Formula; Case; Method; Remark; Result
Si₂H₆/β-Ga₂O₃(010) (clean surface); molecular adsorption, coverage 0.73 nm⁻²; r²SCAN+rVV10; "the surface is metastable, as it has a lower form; at best metastable, as a reacted form is lower in r2SCAN+rVV10"; vacuum energy level shift on adsorption -0.58 eV
reaction Ti(CH3CH(CH3)O)2* + H* → Ti(CH3CH(CH3)O)* + CH3CH(CH3)OH* on Al-terminated γ-TiAl(110); -; r²SCAN+rVV10//rev-vdW-DF2; "the same calculation in rev-vdW-DF2 missed its lab check; the energy of spin polarization is rev-vdW-DF2's; the saddle is only one stage's, and another may be higher; DFT didn't follow the whole path; the slab's lower magnetic state isn't used"; activation energy E_a (reference: reactants adsorbed separately) 2.59 eV
reaction Ni(dmap)* + H* → Ni* + Hdmap* on Ni/Si-terminated NiSi(111); Hdmap: 1-dimethylamino-2-propanol, dmap: 1-dimethylamino-2-propoxide; optB88-vdW//rev-vdW-DF2; this method puts whole depositions too far uphill; ΔE_rxn (species adsorbed separately) 1.81 eV
H absorbed interstitially just under the Si-terminated PtSi(011) surface; axes b < a < c, 1.3 H atoms/nm², most stable site 2.37 to 4.73 Å deep; rev-vdW-DF2; this method missed its lab check on pure metals; H solution energy relative to half a gas-phase H₂ molecule (negative if exothermic) 1.40 eV